formula, space group, system, method, remark, electron effective mass [m0], observed
tetragonal ZrTiSn2O6, P4/mmm, -, r²SCAN, -, 0.26, -
InGaZnO4, R3m, -, PBE, -, 0.20, InGaZnO4 (amorphous): electron mass 0.34 m_e
monoclinic Ge5SSeTe3, Cm, +3% [010] uniaxial strain, LDA, -, 0.18, -
MgZn2O3, P3m1, -, LDA, -, 0.24, -
rhombohedral GaInS2, R3m, (0001) plane strained biaxially by -2%, PBE+D3(BJ), -, 0.18, -
monoclinic SnGe3Se4, Pm, sheared by +2.25% between the [010] and [001] axes, LAK, -, 0.24, -
tetragonal Sc2CH2, I-4m2, -, PBEsol, -, 2.04, -
orthorhombic InSc5N6, Cmmm, (100) plane strained biaxially by +0.75%, optB88-vdW, -, 0.29, -
Hf2S3Se, -, isolated sheet, WC, -, 0.39, -
rhombohedral AlInP2, R3m, (0001) plane strained biaxially by -2%, PBE, -, 0.37, -
MgTiGeO5, Amm2, -1.2% biaxial strain in the (010) plane, r2SCAN+rVV10, -, 1.15, -
rhombohedral SnCdMgGeO6, R3, -2% [1-100] uniaxial strain, PBEsol, -, 0.23, -
rocksalt RbI, Fm-3m, -, GLLB-SC, -, 0.38, "electron mass 0.72 m_e (polaron mass, cyclotron resonance)"
tetragonal GaScP2O8, P-4, (001) plane strained biaxially by +1%, PBEsol, -, 0.71, -
GeBiInS4, -, isolated sheet, LDA, -, 0.18, -
monoclinic Zn2SSe, Cm, -, PBEsol, -, 0.13, -
rhombohedral Li5F3Cl2, R-3m, P = 6 GPa, PBEsol, -, 0.74, -
orthorhombic ZrK4CO6, Imm2, -, r²SCAN, -, 0.59, -
rutile (TiO2), -, sheared by +3% between the [001] and [100] axes, rev-vdW-DF2, doubtful: the cell may not be fully relaxed, 0.85, "unstrained TiO2 (anatase, I41/amd): electron mass 1 m_e (approximate)"
cubic NaBr, Pm-3m, -, PBE, -, 0.29, -
cubic HfPbO3, Pm-3m, -, LDA, -, 0.26, -
rhombohedral GeSi4, R3m, (0001) plane strained biaxially by -1.5%, PBEsol, doubtful: the gap is so narrow that the bands may be inverted, 0.27, -
monoclinic AlScBi2O6, C2/m, -, SCAN, -, 0.23, -
defect chalcopyrite Al2CdTe4, -, -, r2SCAN+rVV10, -, 0.31, -